Q: What does PBEsol give for the band of the antisymmetric C-H stretch of CH3 bonded to N (the highest in wavenumber of 3 such; 3 modes per cell) at the reacting site after the step Hf-O-H* + SiH(NMe2)3 → Hf-O-SiH(NMe2)2* + HNMe2 (earlier: HfCl4 binds at O-H and loses Cl as HCl, then H2O replaces the grafted group's Cl with OH, releasing HCl (three times)) on α-cristobalite SiO2(101) surface with 4.9 single silanol groups per nm² (cell area 1.6 nm²) (remark: not checked against measurements; the product may have lower forms; rough, from few k-points)?
A: The per-cell infrared absorption intensity summed over x and y in the surface plane is 13 km/mol.

Task: estimate the r²SCAN+rVV10 result for the band of the Si-H stretch of SiH bonded to three Si (3 modes per cell) at the reacting site before the step Si-H* + CoCp2 → Si-C5H5* + CoH(C5H5) on (2×1)-reconstructed Si(100) surface with each dimer atom capped by a single H (cell area 1.2 nm²) (remark: not checked against measurements).
Answer: infrared intensity I⊥ (per cell, field perpendicular to the surface plane) 53 km/mol